Simulation summary

CrUO5(SeO4) (space group P-1) by r2SCAN+rVV10 => density ρ 4.71 g cm⁻³, E_hull (compound itself excluded from the hull) 40 meV/atom, cohesive energy 5.01 eV per atom